First-principles data

MgNiPdF6 in P42nm, at 300 K / r2SCAN+U / intragranular κ_lat along the a axis (grain size 100 nm): 5.5 W/m-K / lattice contribution to the thermal conductivity along b within one grain of size 100 nm: 5.5 W/m-K / lattice contribution to the thermal conductivity along c within one grain of size 100 nm: 6.0 W/m-K
Fe15Ni in #221 / r2SCAN / single-axis rms displacement u_rms (Fe, 298 K): 0.065 Å / single-axis rms displacement u_rms (Ni, 298 K): 0.066 Å